Simulation summary

Sc3BiSeO5 (space group P21/m, No. 11) / GGA-PBEsol (remark: doubtful) / electron effective mass: 0.95 m_e
CdGeO3 (cadmium metagermanate) (space group R-3c, No. 167), lattice fixed to that of ZnGeO3 / optB86b-vdW / electron effective mass: 0.23 m_e
CdZn5SSe5 (space group P3m1), -2.4% uniaxial strain along [11-20], other dimensions held / GGA-PBEsol / electron effective mass: 0.10 m_e
HfW2S8 (space group P-3m1, No. 164) / r2SCAN+D3(BJ) (remark: doubtful) / electron effective mass: 0.79 m_e
kyanite (Al2SiO5), +3% uniaxial deformation along [010], cell otherwise fixed / GGA-PBEsol / electron effective mass: 0.40 m_e
HfO2 (hafnium(IV) oxide) (space group Pbcn, No. 60), +1.5% uniaxial deformation along [001], cell otherwise fixed / HSE / electron effective mass: 0.93 m_e
Cs2AuAs (space group Cmcm) / r²SCAN / electron effective mass: 0.42 m_e
BaLaNO (space group R3m, No. 160), (0001) plane strained biaxially by -2.4% / HSE / electron effective mass: 0.54 m_e